First-principles data

Formula & Case & Theory & Remark & Minimum energy thermochemically required for the reaction at 0 K [eV] \\
\hline
fragmentation of gaseous GaH(OH)$_2$ into GaH(OH) and OH⁻ upon electron capture & - & CCSD(T)//ωB97X-D3(BJ) & not checked against measurements & 2.79 \\
gas-phase dissociative electron attachment e⁻ + ZnMeEt → ZnEt + CH3⁻ & - & CCSD(T)//ωB97X-D3(BJ) & not checked against measurements & 3.11 \\
dissociative electron attachment to gas-phase SiH$_2$Br$_2$ yielding SiHBr$_2$⁻ + H & - & r²SCAN-D4//ωB97X-D3(BJ) & not checked against measurements & 1.23 \\
gas-phase electron-impact dissociative ionization e + W(CF$_3$)Cl$_5$ → WCl$_5$⁺ + CF$_3$ + 2e & - & B2GP-PLYP-D3(BJ)//ωB97X-D3(BJ) & not checked against measurements & 9.44 \\
gas-phase ion-pair formation e⁻ + Sn(NHMe)(NEtMe) → Sn(NEtMe)⁻ + NHMe⁺ (rearranged) + e⁻ & - & r²SCAN-D4//ωB97X-D3(BJ) & not checked against measurements & 8.12 \\
the gas-phase ion-pair formation e⁻ + Ir(MeCp)(CO)2 → Ir(CO)2⁻ + MeCp⁺ + e⁻ & - & r²SCAN-D4//ωB97X-D3(BJ) & not checked against measurements; a ground state's spin is unsure & 9.62 \\
gas-phase dissociative electron attachment e⁻ + ZnMe(OPh) → Zn(OPh)⁻ + CH3 & - & ωB97M-V//ωB97X-D3(BJ) & not checked against measurements & 0.99 \\
gas-phase dissociative electron attachment e⁻ + ZrCl3(NEt2) → ZrCl2(NEt2) + Cl⁻ & - & r²SCAN-D4//ωB97X-D3(BJ) & not checked against measurements & 1.47 \\
gas-phase dissociative electron attachment e⁻ + AlHMe2 → AlMe2 + H⁻ & - & B2GP-PLYP-D3(BJ)//ωB97X-D3(BJ) & not checked against measurements & 3.03 \\
gas-phase dissociative electron attachment e⁻ + GaMe2(NHMe) → GaMe2 + NHMe⁻ & - & ωB97M-V//ωB97X-D3(BJ) & not checked against measurements & 3.27 \\
gas-phase dissociative ionization e⁻ + CH2=CMeCOOMe → CH3OC(O)CCH2 + CH3⁺ + 2 e⁻ & parent molecule: methyl methacrylate & ωB97M-V//ωB97X-D3(BJ) & - & 14.09 \\
gas-phase dissociative ionization e⁻ + GeH3(NEtMe) → GeH2(NEtMe) + H⁺ + 2 e⁻ & - & PBE0-D3(BJ)//ωB97X-D3(BJ) & not checked against measurements & 16.82 \\